TiAl2 [Cmmm] by r2SCAN => field gradient Vzz (Ti) 1.86 ×10²¹ V/m², field gradient's asymmetry (Ti) 0.84, quadrupole coupling size (Ti) 11.1 MHz, highest NQR line (Ti) 2.20 MHz
Sc-Cu-Au-Sn compound Sc2CuAuSn2 [#6] by r2SCAN => electrons per atom (filled shells, Sn 5s) 1.5, band centre from the Fermi level (filled shells, Sn 5s) -7.85 eV, electrons per atom (filled shells, Sn 5p) 3.4, band centre from the Fermi level (filled shells, Sn 5p) -2.75 eV
Co-Al compound Co5Al6 [#71] by r2SCAN => energy of formation -0.5 eV per atom
Ti-Mo-Al compound Ti5MoAl2 [#139] by r2SCAN => bulk modulus 129 GPa
BiGa2OF7 [#44] by r²SCAN shifted to the HSE06 gap+SOC => refractive index at long wavelengths 1.62, electronic permittivity 2.64, refractive index at 589 nm 1.65, birefringence at long wavelengths 0.034, birefringence at 589 nm 0.039, Abbe number 37
CsTlSiSeS2 [C2/m] by r²SCAN+rVV10 shifted to the HSE06 gap => onset of direct absorption at 1 per μm 3.37 eV, calculated onset above band gap 0.27 eV, onset of direct absorption at 10 per μm 3.53 eV, direct absorption at 589 nm 0.00 per μm, efficiency of an ideal solar cell 0.5 μm thick by direct absorption 1.7 %
Nb-Rh-Ga-Bi compound Nb2Rh2GaBi [#122] by r2SCAN => electron density of states mass 0.50 m_e, effective density of conduction states at 300 K 8.9e+18 per cm³, distance to the next conduction band 0.00 eV, hole mass 0.68 m_e, hole density of states mass 1.2 m_e, effective density of valence states at 300 K 3.2e+19 per cm³
C12H15CuN3O5 [#2] by r²SCAN+rVV10 => volume 10 Å³ per atom